Calculated properties

According to PBE, a Ni dopant on a Ga site (Ni_Ga) in ordered Ga0.25Al0.75As in P-4m2 (1 in 4) has a unit cell dimension a of 4.048 angstrom, a c of 11.43 angstrom, a ⟨d_NN⟩ (dopant site, 4-fold coordination) of 2.353 angstrom and a volume change per atom of -1.173 %.
According to PBE+D3(BJ), S substituting for Se (site 4 of 6) in InGa2Se3 in P3m1 (1 in 18) has a unit cell dimension a of 3.847 angstrom, a c of 24.14 angstrom, a ⟨d_NN⟩ (dopant site, 3-fold coordination) of 2.389 angstrom and a volume change per atom of -0.655 %.
At the r2SCAN level, Hf4ZrTiN6 in Cm shows a formation energy per atom of -1.98 eV per atom.
According to r2SCAN, a (10-10) slab of ZnS (about 13 Å thick, with Se for the outermost S) has an E_vac − E_VBM of 5.82 eV.
At the r2SCAN level, the (0001) surface of MoRu3 in P63/mmc (6.4 Å film) shows a WF of 4.84 eV.
At the r²SCAN+D3(BJ) level, Ag3Cd in P6_3/mmc (remark: doubtful) shows a DOS within ~0.4 eV of E_F of 0.340 states/eV per atom.
At the PET-MAD-S 1.6 (machine-learned potential) level, ordered InSb0.25As0.75 in I-42m shows a formation energy per atom of -0.02 eV per atom.
At the PBE0@PBE level, the (100) surface plane of GaPO4 in I-4 (7.4 Å film) shows an EA of 4.47 eV.
At the RPBE level, the (100) surface of HfTiO4 in C2/m (5.0 Å film) (remark: doubtful: it includes the strain energy of another functional's geometry) shows a surface energy per unit area of 0.80 J m⁻².
At the PBEsol level, LiAgNb2Te6 in C2/m shows a formation energy per atom of -0.44 eV per atom.
At the PBE level, a neutral Cl vacancy in rock-salt NaCl in Fm-3m (32-atom cell, Na-rich) (remark: doubtful: it includes the strain energy of another functional's geometry) shows a formation energy of 0.90 eV.
At the LDA level, a Zn dopant on a Ni site (Zn_Ni) in LaNiBN in P4/nmm (1 in 8) shows a ΔE_sub of 1.25 eV.